crystal; space group; system; method; remark; result
monoclinic hafnia; P2_1/c, no. 14; O-site P, O site, CN = 3 (Hf), d_avg = 2.08 Å, M = 1 μB (q = +6), 0 μB (q = +5), metastable at q = +5; DD-r2SCAN; "it has rearranged away from the named sites; one charge is never the lowest (negative U); an unsure charge correction; the host also self-traps holes; such values missed their lab check"; vertical photoionization energy for hole emission from charge state +6 4.18 eV
monoclinic IGZO; P2/m, no. 10; Zn-site Li complexed with a missing O atom, with an ordered cation distribution, O site with local environment 3 In + 1 Zn, mean neighbour distance 2.12 Å, net spin moment 0 μB when the charge is +1 and 1 μB when it is 0, in a metastable geometry when it is +1; HSE; "one charge is never the lowest (negative U); such energies were too low in their lab check"; "vertical photoionisation energy for electron release from charge state 0 1.15 eV; vertical PL energy, valence band hole captured by the defect at q = 0 1.87 eV"